Simulation summary

With PBEsol, we obtain for Pd substituting for Ru in RuO2 (P42/mnm) (1 in 8) a substitution energy of 1.6 eV.
Calculations on Bi substituting for Sr in RaSrBr4 (R-3m) (1 in 4) with HSE06 (remark: doubtful: it includes the strain energy of another functional's geometry) yield a substitution energy of 6.5 eV.
With HSE06, we obtain for a Hf substitutional on Y (5-fold site) in orthorhombic Y5Co2Si (Fmmm) (1 in 20) a substitution energy of 0.1 eV.
Calculations on a W substitutional on Sc in tetragonal Sc2NbSi2 (P4/mbm) (1 in 12) with BLYP (remark: doubtful: it includes the strain energy of another functional's geometry) yield a substitution energy of 1.1 eV.
With MS1, we obtain for a Cl substitutional on Br (site 3 of 4) in rhombohedral Sc7CBr12 (R3) (1 in 24) (remark: doubtful: it includes the strain energy of another functional's geometry) a substitution energy of -0.5 eV.
Calculations on a Ge substitutional on P in monoclinic ordered ZnSnP0.5As1.5 (C2) (1 in 4) with SCAN+rVV10 (remark: doubtful: it includes the strain energy of another functional's geometry) yield a substitution energy of 1.1 eV.
With r²SCAN, we obtain for a Cr substitutional on vanadium in cubic V4PS8 (F-43m) (1 in 8) (remark: doubtful: it includes the strain energy of another functional's geometry) a substitution energy of 0.7 eV.
Calculations on a S substitutional on P (site 1 of 5) in trigonal Al3B5P5As3 (P3m1) (1 in 15) with r²SCAN (remark: doubtful: the cells may differ in a second way, such as a distortion that only some of them made, so their differences needn't come from the stated change) yield a substitution energy of 1.2 eV.